transition-state theory on r²SCAN+rVV10 gives HfI4 adsorbed on a full inhibitor layer of ethanol (bound by EtOH → C2H5O* + ½ H2; 4.7 per nm²) on clean (111) surface of copper (1.48 nm² cell, gas at 10 Pa) (remark: not checked against measurements; with estimated vibrations) a log10(θ) at adsorption-desorption equilibrium for the intact molecule, 250 °C, reactions ignored of -10.5.

transition-state theory on HSE06-D3(BJ)//r²SCAN+rVV10 gives dicarbonyl(cyclopentadienyl)(ethyl)ruthenium adsorbed on AlN(0001), with NH2 on three in four of the top Al atoms and NH3 on the rest (1.00 nm² cell, gas at 10 Pa) (remark: not checked against measurements; the polar slab has an unscreened field) a log10(θ) at adsorption-desorption equilibrium for the intact molecule, 250 °C, reactions ignored of -8.3.

transition-state theory on rev-vdW-DF2//r²SCAN+rVV10 gives tetrakis(dimethylamido)molybdenum adsorbed on a full inhibitor layer of bis(dimethylamino)dimethylsilane (bound by SiMe2(NMe2)2 → SiC4H12N* + C2H6N*; 1.1 per nm²) on bare TiN(100) (1.78 nm² cell, gas at 10 Pa) (remark: not checked against measurements; its electronic state is in doubt; with estimated vibrations) a log10(θ) at adsorption-desorption equilibrium for the intact molecule, 250 °C, reactions ignored of -9.7.

transition-state theory on optB88-vdW//r²SCAN+rVV10 gives tricarbonyl(trimethylenemethane)ruthenium adsorbed on a full inhibitor layer of (dimethylamino)trimethylsilane (bound by SiMe3(NMe2) → SiC3H9* + C2H6N*; 1.3 per nm²), less one molecule per cell, on clean C54-TiSi$_{2}$(001) surface (1.57 nm² cell, gas at 10 Pa) (remark: not checked against measurements; the adsorbed molecule has taken so much charge that it has all but reacted; the slab has a lower form; with estimated vibrations) a log10(θ) at adsorption-desorption equilibrium for the intact molecule, 250 °C, reactions ignored of 0.0.

transition-state theory on rev-vdW-DF2//r²SCAN+rVV10 predicts that tetrakis(dimethylamido)hafnium adsorbed on a full inhibitor layer of CF3COOH (bound by CF3COOH → C2O2F3* + ½ H2; 6.3 per nm²), less one molecule per cell, on bare Ru(0001) (1.57 nm² cell, gas at 10 Pa) (remark: not checked against measurements; the adsorbed precursor is ionized, so this holds only at about one per cell; with estimated vibrations) has a log10(θ) at adsorption-desorption equilibrium for the intact molecule, 250 °C, reactions ignored of -8.8.

transition-state theory on rev-vdW-DF2//r²SCAN+rVV10 gives (cyclopentadienyl)tris(dimethylamido)hafnium adsorbed on a full inhibitor layer of 2,2,6,6-tetramethyl-3,5-heptanedione (enol) (bound by Hthd → C11H19O2* + ½ H2; 1.3 per nm²) on clean (110) surface of tungsten (1.48 nm² cell, gas at 10 Pa) (remark: not checked against measurements; with estimated vibrations) a log10(θ) at adsorption-desorption equilibrium for the intact molecule, 250 °C, reactions ignored of -10.3.

transition-state theory on ωB97M-V//r²SCAN+rVV10 gives tricarbonyl(cycloheptatriene)molybdenum adsorbed on a full inhibitor layer of acetic acid (bound by AcOH + OH* → C2H3O2* + H2O; 5.4 per nm²) on amorphous Al$_{2}$O$_{3}$ with 7.2 OH/nm² (1.11 nm² cell, gas at 10 Pa) (remark: not checked against measurements; one patch of a glass that a learned potential made; the reference layer relaxed to a lower form; the slab has a lower form; with estimated vibrations) a log10(θ) at adsorption-desorption equilibrium for the intact molecule, 250 °C, reactions ignored of -7.2.

transition-state theory on r²SCAN+rVV10 gives bis(cyclopentadienyl)dimethylhafnium adsorbed on a full inhibitor layer of butanal (bound by butanal → C4H8O*; 0.9 per nm²) on amorphous Si$_{3}$N$_{4}$ with surface densities of 4.3 NH$_{2}$ and 4.3 NH per nm² (1.16 nm² cell, gas at 10 Pa) (remark: not checked against measurements; one patch of a glass that a learned potential made; the slab has a lower form; with estimated vibrations) a log10(θ) at adsorption-desorption equilibrium for the intact molecule, 250 °C, reactions ignored of -6.2.

transition-state theory on r²SCAN+rVV10 gives WF6 adsorbed on a full inhibitor layer of bis(dimethylamino)dimethylsilane (bound by SiMe2(NMe2)2 + H* → SiC4H12N* + C2H7N; 2.1 per nm²), less one molecule per cell, on amorphous SiO$_{2}$ with 4.1 OH/nm² (1.45 nm² cell, gas at 10 Pa) (remark: not checked against measurements; one patch of a glass that a learned potential made; the reference layer relaxed to a lower form; the slab has a lower form; with estimated vibrations) a log10(θ) at adsorption-desorption equilibrium for the intact molecule, 400 °C, reactions ignored of -9.1.

transition-state theory on ωB97M-V//r²SCAN+rVV10 predicts that H2 adsorbed on a full inhibitor layer of aniline (bound by aniline + OH* → C6H6N* + H2O; 3.9 per nm²) on amorphous Ta2O5 with 4.7 OH per nm² (1.27 nm² cell, gas at 10 Pa) (remark: r2SCAN+rVV10 missed its lab check on layers' densities and losses; one patch of a glass that a learned potential made; the slab has a lower form) has a log10(θ) at adsorption-desorption equilibrium for the intact molecule, 250 °C, reactions ignored of -8.4.

transition-state theory on r²SCAN+rVV10 gives tetrakis(dimethylamido)hafnium adsorbed on a full inhibitor layer of 3-hexyne (bound by hexyne + H* → C6H11*; 2.8 per nm²), less one molecule per cell, on Cu2O(100) with 5.6 bridging OH per nm² (a model of copper's native oxide) (1.43 nm² cell, gas at 10 Pa) (remark: not checked against measurements; with estimated vibrations) a log10(θ) at adsorption-desorption equilibrium for the intact molecule, 250 °C, reactions ignored of -7.9.

transition-state theory on r²SCAN+rVV10 gives Mo(CO)6 adsorbed on a full inhibitor layer of trimethoxy(propyl)silane (bound by Si(nPr)(OMe)3 → SiC5H13O2* + CH2O* + ½ H2; 2.0 per nm²) on clean (110) surface of molybdenum (1.54 nm² cell, gas at 10 Pa) (remark: not checked against measurements; with estimated vibrations) a log10(θ) at adsorption-desorption equilibrium for the intact molecule, 250 °C, reactions ignored of -8.0.